revTPSS gives ordered W₀.₅Mo₀.₅N in Pmm2 (+2% strain along [100], no Poisson relaxation) an average vF of 5.178 10⁵ m/s.

EAM (force field) gives γ-AlTi (-1% axial strain in the [100] direction) (remark: without LO-TO splitting) a highest Γ-point phonon frequency of 413 1/cm.

PBEsol predicts that AgSbTi2O6 in R3 (remark: doubtful: it includes the strain energy of another functional's geometry) has a formation energy from the elements of -2.14 eV atom⁻¹.

PBEsol gives BaPbZr2O6 in P4/mmm (+3% uniaxial strain along [110]) a mean transverse strain ε_trans of -0.808 %.